## ReO3-type ScF₃(110) on B3 BeTe(110)
r2SCAN+rVV10 results
work of interfacial separation: 1.18 J/m^2
minimum interfacial distance: 1.53 angstrom
potential step due to the interface dipole: 0.67 eV

## Ag on ZnO(000-1)
r2SCAN meta-GGA results
interfacial energy γ: 1.11 J/m^2